DFT results

compound & symmetry & system & theory & result \\
\hline
GaAlB$_2$As$_4$ & Cm & at the lattice parameters of GaAlB$_2$P$_4$ & r2SCAN & average nearest-neighbor distance 2.087 Å; mean distance between the As site and its first-shell neighbors 2.039 Å \\
SrBi$_2$O$_4$ & C2/m & - & r2SCAN+D3(BJ) & frequency of the lowest Γ-point optical mode (negative values denote imaginary frequencies) 35.16 1/cm \\
Be$_2$Hg$_2$Se$_3$Te & R3m & - & r2SCAN & calculated density 6.686 g cm⁻³; average nearest-neighbor distance 2.394 Å; a-axis length 4.041 Å; c-axis lattice parameter 41.29 Å; mean distance d$_{avg}$ of the 4 nearest atoms from the Hg site 2.697 Å \\
InSn7 & I-42m & - & r2SCAN & frequency of the lowest Γ-point optical mode (negative values denote imaginary frequencies) 28.62 1/cm \\